Q: What does r²SCAN+rVV10 give for C3H6ClN3O4 [Cmc2_1, No. 36]?
A: The mean net atomic charge of C from Bader analysis is 0.34 e, the mean net atomic charge of H from Bader analysis is 0.27 e, the mean net atomic charge of O from Bader analysis is -0.45 e, the mean net atomic charge of N from Bader analysis is -0.03 e and the mean net atomic charge of Cl from Bader analysis is -0.76 e.

Q: What does r2SCAN meta-GGA give for Ba2Sr6Ir [Fm-3m, No. 225]?
A: The mean net atomic charge of Ba from Bader analysis is 0.40 e, the mean net atomic charge of Sr from Bader analysis is 0.39 e and the mean net atomic charge of Ir from Bader analysis is -3.17 e.

Q: What does r²SCAN+rVV10 give for corrosive sublimate [Pnma, No. 62]?
A: The mean net atomic charge of Hg from Bader analysis is 0.89 e and the mean net atomic charge of Cl from Bader analysis is -0.45 e.

Task: estimate the r2SCAN meta-GGA result for Mg2Pt4AlSi3 [P-4m2, No. 115].
Answer: mean net atomic charge of Mg from Bader analysis 1.66 e, mean net atomic charge of Pt from Bader analysis -1.99 e, mean net atomic charge of Al from Bader analysis 2.13 e and mean net atomic charge of Si from Bader analysis 0.84 e

Q: What does r2SCAN meta-GGA give for CaPdAl11 [C2/m, No. 12]?
A: The mean net atomic charge of Ca from Bader analysis is 1.34 e, the mean net atomic charge of Pd from Bader analysis is -2.70 e and the mean net atomic charge of Al from Bader analysis is 0.12 e.

Task: estimate the r2SCAN meta-GGA result for LaGaSi [P6_3/mmc, No. 194].
Answer: mean net atomic charge of La from Bader analysis 1.38 e, mean net atomic charge of Ga from Bader analysis -0.51 e and mean net atomic charge of Si from Bader analysis -0.87 e

Q: What does r2SCAN meta-GGA give for Sr3Zn4Ge4 [Immm]?
A: The mean net atomic charge of Sr from Bader analysis is 1.38 e, the mean net atomic charge of Zn from Bader analysis is -0.05 e and the mean net atomic charge of Ge from Bader analysis is -0.98 e.

Q: What does r2SCAN meta-GGA give for TaAl4 [I4/m, No. 87]?
A: The mean net atomic charge of Ta from Bader analysis is -1.09 e and the mean net atomic charge of Al from Bader analysis is 0.27 e.